First-principles data

monoclinic InGaSe3 (indium gallium selenide) (P2_1/m, no. 11) by rVV10 -> bulk modulus 27 GPa
orthorhombic Sr4SeTe3 (Cmmm, no. 65) by DFT-LDA -> bulk modulus 42 GPa
triclinic GaPOSeS2 (P1, no. 1) by MACE-MPA-0 (machine-learned potential) -> bulk modulus 22 GPa
monoclinic In2GaAsBi2 (Cm, no. 8) by DFT (PBEsol) -> bulk modulus 53 GPa
orthorhombic ZrV2C2 (zirconium vanadium carbide) (Immm, no. 71) by HSE06 hybrid DFT -> bulk modulus 201 GPa
monoclinic MgZnHg4Se4Te2 (Cm, no. 8) by DFT (PBEsol) -> bulk modulus 48 GPa
cubic intermetallic CaLaPdAu (F-43m, no. 216) by DFT (PBEsol) -> bulk modulus 71 GPa
rhombohedral GaAlB3N5 (R3m, no. 160) by PET-MAD-S 1.6 (machine-learned potential) -> bulk modulus 278 GPa
MgSc2In (Cmcm) by HSE06 hybrid DFT -> bulk modulus 64 GPa
tetragonal Ga4BSb5 (I-4m2, no. 119) by PET-OMat-S+D3(BJ) (machine-learned potential) -> bulk modulus 58 GPa
monoclinic NaLiCs2S2 (sodium lithium cesium sulfide) (C2/m, no. 12) by PET-OMAD-S (machine-learned potential) -> bulk modulus 16 GPa
trigonal CsAgSnCl6 (cesium silver tin chloride) (P312, no. 149) by PET-MAD-S 1.6 (machine-learned potential) -> bulk modulus 15 GPa
orthorhombic intermetallic Sc3Ru2Pt (Cmmm, no. 65) by PET-OMat-S (machine-learned potential) -> bulk modulus 144 GPa
ZrNbB4 (Pmma), 2 + 2 superlattice by DFT (PBEsol) -> bulk modulus 274 GPa
orthorhombic Pb3ZnSTe3 (Amm2, no. 38) by DFT (PBEsol) -> bulk modulus 36 GPa
rhombohedral ZnIn2SnO6 (zinc indium tin oxide) (R3, no. 146) by MACE-MPA-0 (machine-learned potential) -> bulk modulus 140 GPa
orthorhombic intermetallic HfTi2In (Pmmm, no. 47) by DFT (PBEsol) -> bulk modulus 108 GPa
Ta2Ti3Ge (R-3m) by MACE-MPA-0 (machine-learned potential) -> bulk modulus 127 GPa
BeCdSi2As4 (I-4) by PET-OMAD-S (machine-learned potential) -> bulk modulus 71 GPa
rhombohedral PbMgSSe (R3m, no. 160) by PET-MAD-S 1.6 (machine-learned potential) -> bulk modulus 58 GPa
MgSr2Zn (P4/mmm) by DFT (PBEsol) -> bulk modulus 24 GPa
rhombohedral intermetallic CaYIrRh3 (R3m, no. 160) by PET-OMAD-S (machine-learned potential) -> bulk modulus 159 GPa
MoWCo6 (Cmmm) by DFT (PBEsol) -> bulk modulus 283 GPa
Cs2KCo3Se6 (C2/m) by DFT (PBEsol) -> bulk modulus 59 GPa